Computed values

formula	case	theory	remark	result
decomposition of adsorbed BHOC(CF3)(CHC(CF3)(O)) to adsorbed hfac and BH on Ru(0001)	hfac: hexafluoroacetylacetonate	RPBE//rev-vdW-DF2	not checked against measurements	ΔE of reaction with adsorbates at infinite separation 0.54 eV
amorphous MoO3 with 4.1 OH/nm² (model of the native oxide on Mo)	reaction MoCl5 → MoCl4* + Cl* at a full inhibitor layer of butanethiol (bound by BuSH + OH* → C4H9S* + H2O; 4.1 per nm²), 1.46 nm² cell	rev-vdW-DF2//r²SCAN+rVV10	not checked against measurements; a product has no bond to the surface, and might desorb; a surface atom is drawn up, over an unknown barrier; includes a rearrangement of the surface; may be too low, as electrons probably enter the slab's coarsely sampled conduction band; one patch of a glass that a learned potential made; other bonds change too	energy change of reaction from isolated reactants to adsorbed products -0.75 eV
Si27C18O45H54 model of organosilicate glass (SiCOH) with a methyl-to-silicon ratio of 2:3	reaction Si-CH3 + HBr → Si-Br + CH4 of one molecule with one Si-CH3 bond, at one 1.85 Å bond picked for a low transition state, with the attacked Si bonded to 3 O and 1 C, and the leaving C to 3 H and 1 Si at angles of 110°, 111° and 112° to the bond	r²SCAN+rVV10	this method missed its lab check on reaction energies; the glass is a bond-switching model	ΔE_r (free gas + empty glass → reacted glass + free gaseous byproduct, < 0 if favorable) -1.09 eV
surface reaction C2H2_ads → CHC_ads + H_ads on Al3Sc(111), Al/Sc termination	-	rev-vdW-DF2	not checked against measurements	ΔE of reaction with adsorbates at infinite separation 0.38 eV